Q: What does r2SCAN on HSE06 geometries give for Re_{C} in cubic diamond (C) (charge +1, spin 1, about Td symmetry, nucleus: Re with 12 C at 1.85 to 2.59 Å, part of the defect and with the most spin) (remark: transition-metal guests' couplings missed their lab check; the orbital term is left out, and may be large)?
A: The anisotropic ¹⁸⁷Re hyperfine constant b (A∥ = a + 2b) is 0.00 MHz.